Q: What does WC give for rock-salt YP (space group Fm-3m)?
A: The shear modulus (VRH average) is 62.24 GPa, the Hill-averaged Young's modulus is 152.5 GPa, the stiffness matrix element C11 is 221.9 GPa, the stiffness matrix element C12 is 27.52 GPa, the stiffness matrix element C44 is 45.82 GPa and the Voigt-Reuss-Hill Poisson ratio ν_VRH is 0.225.

Q: What does MACE-MPA-0+D3(BJ) (machine-learned potential) give for ordered Cd0.625Hg0.375S0.125Se0.125Te0.75 (space group P1, triclinic)?
A: The shear modulus (VRH average) is 12.24 GPa, the Hill-averaged Young's modulus is 33.41 GPa, the highest Gamma-point phonon wavenumber of the calculated cell is 248.7 cm-1, the ΔE_mix vs. Pmm2 Cd8SSeTe6 and Pmm2 Hg8SSeTe6 is -3.008 meV atom⁻¹, the Voigt-Reuss-Hill Poisson ratio ν_VRH is 0.364 and the longitudinal acoustic velocity (polycrystalline average) is 2.989 km/s.